First-principles data

formula & space group & case & method & remark & result \\
\hline
L12 AlCu$_{3}$ & Pm-3m & - & PBEsol & - & dimensionless electron–phonon coupling λ$_{el}$-ph 0.265; average distance an electron travels between collisions at 300 K 18.65 nm \\
Li2MgZn & Fm-3m & - & LDA & - & formation energy from the elements -0.11 eV atom⁻¹ \\
O$_{6}$PbSn$_{2}$ & Cm & - & r2SCAN & - & orientationally averaged effective hole mass (harmonic average) 2.452 m_e; largest normal-mode wavenumber at the simulation cell's Brillouin-zone center 734.1 cm⁻¹; alloy formation enthalpy from the C2/m parent compounds PbO$_{2}$ and SnO$_{2}$ 9.107 meV/atom \\
Ca$_{2}$N$_{4}$SnZr & P2/m & external pressure of 4 GPa & PBEsol & - & average volume per atom 12.7 Å3/atom \\
HfMnPt$_{2}$ & I4/mmm & - & PBEsol & - & net magnetization 0.88 μB/atom \\
Au5SiSb & P4/mmm & - & PBEsol & without LO-TO splitting & top zone-centre optical mode 251 cm⁻¹ \\
Ca$_{6}$S$_{5}$Se & P-62m & - & HSE06 & - & mass per unit volume 2.771 g/cm³; mean nearest-neighbour distance 2.860 Å; length of lattice vector a 6.911 Å; c 6.949 Å; mean Ca-site bond distance (CN = 6) 2.886 Å \\
Ga2Al2P3Sb & C2 & at 3 GPa & PBEsol & - & average volume per atom 21.4 Å3/atom \\